Crystal  Case  Theory  Remark  Result
a-SiO₂ surface with OH coverage of 4.1 nm⁻²  etch step (*O)2SiF2 + CF4(g) → (*O)SiF3 + *OCF3 (CF4 breaking the Si-O back bond; once the site has reacted with 1 HF), site: Si, initial bonds: F 1.57 Å, F 1.58 Å, O 1.60 Å, O 1.61 Å, bond broken: 1.61 Å, cell area: 1.45 nm²  r²SCAN+rVV10  one patch of a glass that a learned potential made; one site of one small amorphous model; the surface is metastable, as it has a lower form; charges from the smooth valence density  total Bader charge of the atoms that came from the gas (at the transition state) 0.00 e; total Bader charge of the atoms that came from the gas (with the products adsorbed) -0.27 e
fluorinated monoclinic ZrO2(-111), with 18.0 F per nm²  etch step *ZrF5 + HF(g) → *ZrF5-F + H (on 1 O) (HF splitting its H-F bond), computational cell spanning 1.33 nm² in the surface plane  r²SCAN+rVV10  a surface atom is also pulled from its site; the surface is metastable, as it has a lower form; charges from the smooth valence density  total Bader charge of the atoms that came from the gas (with the products adsorbed) 0.09 e
bare bixbyite In₂O₃(111) slab  etch step HF(g) → F (on 2 In) + H (on 1 O) (HF splitting its H-F bond, starting over In and O), computational cell spanning 1.78 nm² in the surface plane  r²SCAN+rVV10  charges from the smooth valence density  total Bader charge of the atoms that came from the gas (with the products adsorbed) -0.14 e
(0001)-oriented β-Si₃N₄ covered by NH₂ and NH species at respective areal densities of 6.0 and 6.0 per nm²  etch step (*N)2(*NH)SiF + H2O(g) → (*N)2SiF(OH)···*NH2 (H2O adding across the Si-N back bond (to *NH); biaxially strained by -4%), computational cell spanning 1.38 nm² in the surface plane  r²SCAN+rVV10  charges from the smooth valence density  total Bader charge of the atoms that came from the gas (at the transition state) -0.16 e; total Bader charge of the atoms that came from the gas (with the products adsorbed) -0.31 e
amorphous Al₂O₃ with a surface F coverage of 7.2 nm⁻²  etch step *AlF + HF(g) → *AlF-F + H (on 1 O) (HF splitting its H-F bond), at a site with one Al that starts bonded to F at 1.78, O at 1.80, O at 1.88, O at 1.88 and O at 1.88 Å, 1.11 nm² cell  r²SCAN+rVV10  one patch of a glass that a learned potential made; one site of one small amorphous model; the surface is metastable, as it has a lower form; charges from the smooth valence density  total Bader charge of the atoms that came from the gas (at the transition state) -0.08 e
bare (100) surface of MgO  etch step Br2(g) → Br (on 1 Mg) + Br (on 1 O) (Br2 breaking its Br-Br bond), computational cell spanning 1.41 nm² in the surface plane  r²SCAN+rVV10  charges from the smooth valence density  total Bader charge of the atoms that came from the gas (at the transition state) -0.67 e
clean InP(110)  reaction H2S(g) → SH* + H* (dissociative adsorption; SH goes to the In atom and H to the P atom) at two top atoms that surface each other across a trough (bare In and bare P), 1.47 nm² cell  r²SCAN+rVV10  charges from the smooth valence density  total Bader charge of the atoms that came from the gas (at the transition state) -0.21 e; total Bader charge of the atoms that came from the gas (with the products adsorbed) -0.89 e
4H-SiC(0001), with one H on each top Si atom  etch step (*C)3SiH + HF(g) → (*C)2SiHF + *CH (HF breaking the Si-C back bond), 0.98 nm² cell  r²SCAN+rVV10  on the hexagonally stacked one of this polytype's two terraces; charges from the smooth valence density  total Bader charge of the atoms that came from the gas (at the transition state) -0.24 e; total Bader charge of the atoms that came from the gas (with the products adsorbed) -0.97 e